Calculated properties

PBEsol gives CaMnO₂ in P4/mmm (remark: not the ground state) a density of states within about 0.2 eV of the Fermi energy of 0.292 states/eV per atom, an average electron speed at the Fermi level of 2.669 10⁵ m/s, a spin polarisation in the vicinity of the Fermi level of -61.87 % and a maximum site-projected spin moment of 3.026 μ_B. PBEsol gives C₆Ge₅Si₃ in Cm (+2% biaxial strain in the (001) plane) an atomic volume of 13.1 Å3/atom.